Simulation summary

* NbRh2Zn [I4/mmm]: the RPA on formation and cohesion (on PBEsol's orbitals) ACFDT-RPA formation energy -0.57 eV atom⁻¹
* divanadium nitride [Pnnm]: the RPA on formation and cohesion (on PBE's orbitals) ACFDT-RPA formation energy -0.94 eV atom⁻¹, RPA atomization energy per atom 5.95 eV atom⁻¹; vs expt.: V2N (P-31m): formation enthalpy = -264.5 kJ/mol, or -0.9138 eV/atom (298 K)
* La2RhSn4 [Amm2]: the RPA on formation and cohesion (on PBEsol's orbitals) (remark: from white Sn) ACFDT-RPA formation energy -0.79 eV atom⁻¹
* Na4SrSI4 [I4/mmm]: the RPA on formation and cohesion (on PBEsol's orbitals) ACFDT-RPA formation energy -1.65 eV atom⁻¹, RPA atomization energy per atom 2.89 eV atom⁻¹
* Rh3Be4 [C2/m]: the RPA on formation and cohesion (on PBEsol's orbitals) ACFDT-RPA formation energy -0.62 eV atom⁻¹, RPA atomization energy per atom 4.76 eV atom⁻¹
* beryllium silicon nitride [Cmmm]: the RPA on formation and cohesion (on PBEsol's orbitals) ACFDT-RPA formation energy -1.26 eV atom⁻¹, RPA atomization energy per atom 5.55 eV atom⁻¹
* iridium monoboride [P-6m2]: the RPA on formation and cohesion (on PBEsol's orbitals) ACFDT-RPA formation energy -0.16 eV atom⁻¹
* ScRhAs [Pnma]: the RPA on formation and cohesion (on PBEsol's orbitals) (remark: from grey As) ACFDT-RPA formation energy -1.16 eV atom⁻¹